Computed values

* rhombohedral YAl3O6 [#146], uniaxial [0001] strain of +0.75%: r2SCAN volume 9.6 Å³/atom
* monoclinic niobium pentoxide [#12], ε = +1.6% along [100], all other strain components zero: PBEsol strain energy per atom 2.216 meV per atom, longitudinal stress in uniaxial tension (+) or compression (−) 2.488 GPa
* tetragonal Ag2Cu [#140]: rMS-RPBEl volume 15.8 Å³/atom
* trigonal LaPtSbO6 [#149], biaxially strained by +1.6% in the (0001) plane, cell otherwise fixed: r2SCAN+D3(BJ)-ATM mean electronic dielectric constant ε∞ 4.589, long-wavelength refractive index n∞ averaged over polarisation directions 2.142, birefringence Δn (ne − no) -0.245
* tetragonal Pd5AuCu2 [#139]: r2SCAN (remark: doubtful) phonon-limited in-plane resistivity ρab at 300 K 7.113 μΩ cm, dimensionless electron–phonon coupling λel-ph 0.250, electron mean free path at 300 K 15.17 nm
* cubic Fr2AgGaF6 [#225], biaxially strained by +1.5% in the (111) plane, cell otherwise fixed: r2SCAN lowest optical-branch frequency at the BZ center (negative for an imaginary mode) 58.08 cm⁻¹
* hexagonal Mg4IrCuIn2 [#187]: PBEsol ΔHf -0.20 eV atom⁻¹
* LuNi4Al [F-43m]: optB88-vdW ΔHf -0.49 eV atom⁻¹
* Ta [Im-3m]: r2SCAN lattice parameter a 3.305 angstrom, theoretical density 16.65 g/cc, mean NN distance 2.862 angstrom, mean interatomic distance between tantalum and its 8 nearest neighbouring atoms 2.862 angstrom [experiment: a = 3.3 Å (cubic), density 16.6 g/cm³ (cubic)]
* monoclinic indium sulfide [#12], +2% (001) biaxial strain: AM05 computed bandgap energy 0.91 eV [experiment: unstrained In2S3 (I41/amd): band gap 2.1 eV]
* trigonal Zr2TaSe4Te2 [#156]: BEEF-vdW volume 27.8 Å³/atom
* In2Al4N3P3 [Cm]: HSE06 volume 16.5 Å³/atom